{"compound": "InYO₃", "space_group": "P6₃/mmc, No. 194", "method": "DFT (r2SCAN)", "hole mass (in the ab plane) [m_e]": 3.0, "hole mass (along c) [m_e]": 2.0}
{"compound": "C₄H₆FN₃Zn", "space_group": "I-42d, No. 122", "method": "r2SCAN+rVV10", "hole mass (in the ab plane) [m_e]": 38, "hole mass (along c) [m_e]": 1.8}
{"compound": "C₂H₅N₄O₃PZn", "space_group": "P2₁/c, No. 14", "method": "r2SCAN+rVV10", "hole mass (at 8° from a) [m_e]": 13, "hole mass (along b) [m_e]": 31, "hole mass (at 8° from the normal to the ab plane) [m_e]": 36}
{"compound": "NpLi₂Na₂O₄", "space_group": "C2/m, No. 12", "method": "DFT (r2SCAN)", "hole mass (at 4° from the normal to the bc plane) [m_e]": 39, "hole mass (along b) [m_e]": 42}
{"compound": "BiTm₂Na₃Te₆", "space_group": "C2/m, No. 12", "method": "r2SCAN+rVV10", "hole mass (at 8° from a) [m_e]": 0.86, "hole mass (along b) [m_e]": 1.1, "hole mass (at 8° from the normal to the ab plane) [m_e]": 3.0}
{"compound": "alpha-PbGe₄O₉", "method": "DFT (r2SCAN)", "hole mass (in the ab plane) [m_e]": 12, "hole mass (along c) [m_e]": 4.9}
{"compound": "Sr₃O₂Cl₂", "space_group": "C2/m, No. 12", "method": "r2SCAN+rVV10", "hole mass (along b) [m_e]": 3.3, "hole mass (at 28° from the normal to the ab plane) [m_e]": 8.2}
{"compound": "SnScCuSe₂S", "space_group": "Cmcm, No. 63", "method": "DFT (r2SCAN)", "hole mass (along b) [m_e]": 0.44, "hole mass (along a) [m_e]": 0.72, "hole mass (along c) [m_e]": 1.2}
{"compound": "AuYSrTe₃", "space_group": "Pnma, No. 62", "method": "r2SCAN+rVV10", "hole mass (along b) [m_e]": 0.20, "hole mass (along c) [m_e]": 1.1, "hole mass (along a) [m_e]": 1.6}
{"compound": "Li₂Cs₂SiSe₄", "space_group": "P-1, No. 2", "method": "r2SCAN+rVV10", "hole mass (at 26° from [110]) [m_e]": 1.1, "hole mass (at 18° from c) [m_e]": 2.2, "hole mass (at 29° from the normal to the bc plane) [m_e]": 6.0}
{"compound": "TiCuF₆", "space_group": "P-1, No. 2", "method": "DFT (r2SCAN)", "hole mass (at 22° from [1−10]) [m_e]": 7.9, "hole mass (at 8° from a) [m_e]": 16}
{"compound": "PbAg₂GeS₄", "space_group": "Ama2, No. 40", "method": "DFT (r2SCAN)", "hole mass (along c) [m_e]": 0.64, "hole mass (along b) [m_e]": 0.88, "hole mass (along a) [m_e]": 2.8}
{"compound": "Mg3MnO4", "space_group": "I4/mmm", "method": "r2SCAN+U", "hole mass (in the ab plane) [m_e]": 1.5}
{"compound": "TcK₂F₆", "space_group": "P-3m1, No. 164", "method": "DFT (r2SCAN)", "hole mass (in the ab plane) [m_e]": 12}
{"compound": "VRb₂Br₂Cl₄", "space_group": "I4/mmm, No. 139", "method": "r2SCAN+U+rVV10", "hole mass (in the ab plane) [m_e]": 3.3, "hole mass (along c) [m_e]": 2.5}
{"compound": "C₁₄H₁₁CrNO₂", "space_group": "P-1, No. 2", "method": "r2SCAN+rVV10", "hole mass (at 24° from [1−10]) [m_e]": 17, "hole mass (at 12° from c) [m_e]": 30}
{"compound": "C₁₀H₁₇N₇O₂", "space_group": "P-1, No. 2", "method": "r2SCAN+rVV10", "hole mass (at 5° from c) [m_e]": 1.5, "hole mass (at 5° from b) [m_e]": 10, "hole mass (normal to the bc plane) [m_e]": 16}
{"compound": "ThMnRbS₄", "space_group": "P-1, No. 2", "method": "r2SCAN+rVV10", "hole mass (at 18° from the normal to the ab plane) [m_e]": 4.5, "hole mass (at 21° from b) [m_e]": 7.3, "hole mass (at 25° from a) [m_e]": 10}
{"compound": "Cd₂AsCl₂", "space_group": "P2₁/c, No. 14", "method": "r2SCAN+rVV10", "hole mass (at 2° from c) [m_e]": 0.29, "hole mass (along b) [m_e]": 0.44, "hole mass (at 2° from the normal to the bc plane) [m_e]": 18}
{"compound": "hureaulite (Mn₅(HPO₄)₂(PO₄)₂·4H₂O)", "method": "r2SCAN+U", "hole mass (at 16° from a) [m_e]": 18, "hole mass (along b) [m_e]": 23, "hole mass (at 16° from the normal to the ab plane) [m_e]": 26}
{"compound": "Ruddlesden–Popper Cd₂K₃F₇", "method": "DFT (r2SCAN)", "hole mass (in the ab plane) [m_e]": 1.4}
{"compound": "Cs5AgSb2", "space_group": "R-3m", "method": "r2SCAN+rVV10", "hole mass (in the ab plane) [m_e]": 1.1, "hole mass (along c) [m_e]": 0.93}
{"compound": "C₁₄H₁₅N₅O₄", "space_group": "P-1, No. 2", "method": "r2SCAN+rVV10", "hole mass (along a) [m_e]": 1.2}
{"compound": "CrOCl", "space_group": "Pmmn, No. 59", "method": "r2SCAN+U+rVV10", "hole mass (along b) [m_e]": 0.58, "hole mass (along c) [m_e]": 2.3, "hole mass (along a) [m_e]": 2.7}